- NaSnClF$_{2}$ (P2$_{1}$/m, monoclinic): r2SCAN computed band gap 3.90 eV
- silver tungsten oxide (Pnnm, orthorhombic): HSE06 computed band gap 2.90 eV; vs experiment: Ag2WO4 (β): optical gap 2.93 eV (powder, UV-vis diffuse reflectance)
- ScRhIr$_{6}$ (Fm$\bar{3}$m, cubic): HSE06 computed band gap 0.00 eV
- Ba3O2(PO4) (Cm): r2SCAN computed band gap 1.46 eV
- SrErInCl$_{6}$ (P$\bar{3}$1c, trigonal): HSE06 (remark: 4f levels left out) computed band gap 4.54 eV
- CrCo$_{2}$Ni$_{9}$ (P4/mmm, tetragonal): r2SCAN computed band gap 0.00 eV
- RbTl$_{5}$Cl$_{6}$ (C2/m, monoclinic): HSE06 computed band gap 3.57 eV
- CsTl$_{3}$Cl$_{6}$ (P2$_{1}$/c, monoclinic): r2SCAN+rVV10 computed band gap 2.29 eV
- K$_{2}$BaUTe$_{4}$ (P2/m, monoclinic): r2SCAN+rVV10 computed band gap 0.46 eV
- Cu4TiTe4 (I-42m): HSE06 computed band gap 1.57 eV
- Pd$_{2}$TiIn (P4/mmm, tetragonal): r2SCAN computed band gap 0.00 eV
- CuAlOTe (P4/nmm, tetragonal): HSE06 computed band gap 0.00 eV
- Cs$_{2}$Cu$_{3}$CrF$_{12}$ (R$\bar{3}$m, rhombohedral): HSE06 computed band gap 0.00 eV
- PuCu$_{6}$Al$_{6}$ (Immm, orthorhombic): r2SCAN computed band gap 0.00 eV
- Na$_{6}$Cd$_{7}$S$_{10}$ (Cm, monoclinic): r2SCAN computed band gap 1.62 eV; vs experiment: Na6Cd7S10 (monoclinic): band gap 2.62 eV (298 K)
- CoTc2O8 (P-3m1): HSE06 computed band gap 3.19 eV
- Ba$_{4}$UN$_{4}$ (C2/m, monoclinic): r2SCAN+rVV10 computed band gap 0.00 eV
- tantalum dioxide bromide (Cmcm, orthorhombic): HSE06 computed band gap 2.80 eV
- Sc$_{2}$WO$_{6}$ (P4$_{2}$/mnm, tetragonal): GW (G0W0 from r2SCAN) computed band gap 4.20 eV
- K$_{2}$Ag$_{2}$Te$_{3}$ (Cmcm, orthorhombic): r2SCAN+rVV10 computed band gap 0.00 eV
- Tl$_{2}$InAt$_{3}$ (Immm, orthorhombic): HSE06 computed band gap 1.56 eV
- CoRe2O8 (P-3m1): HSE06 computed band gap 3.82 eV
- RaLa$_{2}$H$_{8}$ (Immm, orthorhombic): HSE06 computed band gap 2.47 eV
- GaAlS$_{3}$ (Pnma, orthorhombic): HSE06 computed band gap 3.81 eV